AlMg₄B₁₀ (#191) was studied in DFT-r2SCAN, where its bulk modulus equals 162 GPa. C₅H₁₁MnNO₆ (#9) was studied in r2SCAN+U+rVV10, where its bulk modulus equals 26 GPa. Within DFT-r2SCAN, Zr2AlAs (Amm2) is found to have a bulk modulus of 128 GPa. Cu2HgGeSe3S (Cm) was studied in DFT-r2SCAN, where its bulk modulus equals 66 GPa. Zn₃HgS₄ (#31) was studied in DFT-r2SCAN, where its bulk modulus equals 73 GPa. Within DFT-r2SCAN, Cr₃AsN (#140) is found to have a bulk modulus of 153 GPa. Within DFT-r2SCAN, Zr₄Sb₃ (#220) is found to have a bulk modulus of 111 GPa. Ir₆ScSi₄ (#187) was studied in DFT-r2SCAN, where its bulk modulus equals 265 GPa. Within DFT-r2SCAN, NaErS₂O₈ (#11) is found to have a bulk modulus of 43 GPa. Within DFT-r2SCAN, Al₂ZnSiO₆ (#15) is found to have a bulk modulus of 56 GPa. Within DFT-r2SCAN, Ir₃TiLa₂Si₄ (#115) is found to have a bulk modulus of 153 GPa. Zr3Ni4As4 (Pm) was studied in DFT-r2SCAN, where its bulk modulus equals 144 GPa. Within DFT-r2SCAN, CaIr4Zn8 (I4/mmm) is found to have a bulk modulus of 134 GPa. Within DFT-r2SCAN, LiCu2Ge (Fm-3m) is found to have a bulk modulus of 103 GPa. Within DFT-r2SCAN, CeAu2Al2 (P4/nmm) is found to have a bulk modulus of 101 GPa. Rh₆CrW (#187) was studied in DFT-r2SCAN, where its bulk modulus equals 273 GPa. Sr₅Si₃ (#140) was studied in DFT-r2SCAN, where its bulk modulus equals 34 GPa. Within DFT-r2SCAN, Ag₆S₂F₃ (#2) is found to have a bulk modulus of 53 GPa. AlInBa₆ (#139) was studied in DFT-r2SCAN, where its bulk modulus equals 13 GPa. Sc₅Se₇ (#12) was studied in DFT-r2SCAN, where its bulk modulus equals 74 GPa. Within DFT-r2SCAN, FeHfB₄ (#65) is found to have a bulk modulus of 235 GPa. Within r2SCAN+U, Ni₃PtO₈B₂ (#12) is found to have a bulk modulus of 180 GPa. Ga₃CoLa (#107) was studied in DFT-r2SCAN, where its bulk modulus equals 85 GPa. Within r2SCAN+rVV10, C₃H₁₀ClN₃S (#2) is found to have a bulk modulus of 19 GPa.